Calculated properties

At the rev-vdW-DF2 level, the reaction C2H4* → CH2CH* + H* on Si-terminated ZrSi2(021) (axes c < a < b) (remark: the barrier may be too low, as DFT didn't follow the whole path) shows a transition-state C–H bond length for the bond being broken of 1.73 Å, an imaginary frequency of the transition state (magnitude, rigid slab) of 850 cm-1, a Bader charge on the adsorbate in the transition state (net) of -1.75 e and a zero-point vibrational energy correction to the forward reaction barrier of -0.16 eV.
At the rev-vdW-DF2 level, the reaction CH3CH2C* → CH3CHC* + H* on Ni(111) shows a transition-state C–H bond length for the bond being broken of 1.56 Å, an imaginary frequency of the transition state (magnitude, rigid slab) of 953 cm-1, a Bader charge on the adsorbate in the transition state (net) of -0.39 e and a zero-point vibrational energy correction to the forward reaction barrier of -0.16 eV.
According to rev-vdW-DF2, the reaction CH* → C* + H* on Ru/Si-terminated CsCl-type RuSi(110) (remark: the surface itself rearranges) has a transition-state C–H bond length for the bond being broken of 1.75 Å, an imaginary frequency of the transition state (magnitude, rigid slab) of 697 cm-1, a Bader charge on the adsorbate in the transition state (net) of -1.14 e and a zero-point vibrational energy correction to the forward reaction barrier of -0.13 eV.
At the rev-vdW-DF2 level, the reaction Mo(PhMe)2* + O* → Mo(cyclo[C(CH2)CHCHCHCHCH])(PhMe)* + OH* on Mo(110) shows a transition-state C–H bond length for the bond being broken of 1.45 Å, a d(H–O) at the transition state for the incipient bond of 1.20 Å, an imaginary frequency of the transition state (magnitude, rigid slab) of 1223 cm-1, a Bader charge on the adsorbate in the transition state (net) of -1.59 e and a zero-point vibrational energy correction to the forward reaction barrier of -0.12 eV.
At the rev-vdW-DF2 level, the surface reaction cyclo[CH2CH2CH2CH2CH2CH2](ads) → cyclo[CH2CH2CH2CH2CH2CH](ads) + H(ads) on Ru(10-11) shows a transition-state C–H bond length for the bond being broken of 1.61 Å, an imaginary frequency of the transition state (magnitude, rigid slab) of 804 cm-1, a Bader charge on the adsorbate in the transition state (net) of -0.13 e and a zero-point vibrational energy correction to the forward reaction barrier of -0.14 eV.
At the rev-vdW-DF2 level, surface decomposition of CH2NH* to CHNH* + H* on the Si termination of NiSi2(111) shows a transition-state C–H bond length for the bond being broken of 1.74 Å, an imaginary frequency of the transition state (magnitude, rigid slab) of 747 cm-1, a Bader charge on the adsorbate in the transition state (net) of -1.45 e and a zero-point vibrational energy correction to the forward reaction barrier of -0.14 eV.
At the rev-vdW-DF2 level, the elementary step CH2C(O)CHC(CH)O* + O* → CH2C(O)CHC(C)O* + OH* on Rh(211) shows a transition-state C–H bond length for the bond being broken of 1.35 Å, a d(H–O) at the transition state for the incipient bond of 1.27 Å, an imaginary frequency of the transition state (magnitude, rigid slab) of 1482 cm-1, a Bader charge on the adsorbate in the transition state (net) of -1.57 e and a zero-point vibrational energy correction to the forward reaction barrier of -0.15 eV.
According to rev-vdW-DF2, surface decomposition of CH2CN* to CHCN* + H* on the Si termination of CoSi2(111) has a transition-state C–H bond length for the bond being broken of 1.59 Å, an imaginary frequency of the transition state (magnitude, rigid slab) of 829 cm-1, a Bader charge on the adsorbate in the transition state (net) of -0.96 e and a zero-point vibrational energy correction to the forward reaction barrier of -0.14 eV.
At the rev-vdW-DF2 level, CH3N(CH)CH3(ads) → CH3N(C)CH3(ads) + H(ads) on the W(110) surface shows a transition-state C–H bond length for the bond being broken of 1.65 Å, an imaginary frequency of the transition state (magnitude, rigid slab) of 812 cm-1, a Bader charge on the adsorbate in the transition state (net) of -0.90 e and a zero-point vibrational energy correction to the forward reaction barrier of -0.11 eV.
At the rev-vdW-DF2 level, the reaction Ti(CH3CH(CH3)O)2* → Ti(CH3CH(CH3)O)(CH3C(CH3)O)* + H* on Al-terminated γ-TiAl(110) (remark: the barrier may be too low, as DFT didn't follow the whole path) shows a transition-state C–H bond length for the bond being broken of 1.60 Å, an imaginary frequency of the transition state (magnitude, rigid slab) of 871 cm-1, a Bader charge on the adsorbate in the transition state (net) of -0.96 e and a zero-point vibrational energy correction to the forward reaction barrier of -0.16 eV.
According to rev-vdW-DF2, *CH3CHCH → *CH3CCH + *H on the Ni/Si-terminated NiSi(111) facet has a transition-state C–H bond length for the bond being broken of 1.82 Å, an imaginary frequency of the transition state (magnitude, rigid slab) of 597 cm-1, a Bader charge on the adsorbate in the transition state (net) of -1.89 e and a zero-point vibrational energy correction to the forward reaction barrier of -0.16 eV.
According to rev-vdW-DF2, the elementary reaction Ir(acac)3(ads) + O(ads) → Ir(CH3C(O)CC(CH3)O)(acac)2(ads) + OH(ads) on the Ir(211) surface (acac: acetylacetonate) has a transition-state C–H bond length for the bond being broken of 1.44 Å, a d(H–O) at the transition state for the incipient bond of 1.17 Å, an imaginary frequency of the transition state (magnitude, rigid slab) of 1127 cm-1, a Bader charge on the adsorbate in the transition state (net) of -0.56 e and a zero-point vibrational energy correction to the forward reaction barrier of -0.15 eV.